Calculated properties

Calculations on trigonal SiGe [P$\bar{3}$m1] (biaxially strained by +0.75% in the (0001) plane) with DFT (r2SCAN) yield an E$_{strain}$ of 1.478 meV/atom and a half-trace of the in-plane stress tensor (compression negative) of 1.591 GPa.